HfTe₃ [#63]
functional: hybrid DFT (HSE06)
calculated band gap with SOC: 0.00 eV

Hf₁₀AgSb₅ [#97]
functional: DFT (r2SCAN)
calculated band gap with SOC: 0.00 eV

ordered Cu₄Te₀.₅S₂.₅ [#216]
functional: hybrid DFT (HSE06)
calculated band gap with SOC: 0.00 eV

AuGeTe [#31]
functional: hybrid DFT (HSE06)
calculated band gap with SOC: 0.00 eV